According to r²SCAN, a lithium substitutional on indium (Li(In)) in cubic ordered In₀.₂₅Al₀.₇₅P [P4̄3m] (ordered alloy) (remark: the spin is unsure; this charge state isn't settled) has a Li site-projected magnetic moment inside the PAW augmentation sphere, defect charge 0 of 0.04 Bohr magnetons.